Calculated properties

Calculations on Cs$_3$Y$_3$PuS$_8$ (R$\bar{3}$m) with r2SCAN+rVV10 yield a calculated fundamental gap including spin–orbit effects of 0.65 eV.
With r2SCAN + SOC, we obtain for Ti$_4$CrZn$_3$ (P4/mmm) a Cr orbital magnetic moment (spin quantization axis along c) of -0.008 Bohr magnetons and an orbital contribution to the Cr magnetic moment with spins oriented along the a axis of -0.007 Bohr magnetons.